According to DFT (PBE), the (100) surface of Ga4AlAs5 [I-4] (4.5 Å film) has a work function Φ of 4.83 eV.

According to PBE+D3(BJ), a free-standing 2D crystal of LuLaTe6 [Amm2] (layer number N = 1) (remark: doubtful) has a work function Φ of 4.87 eV.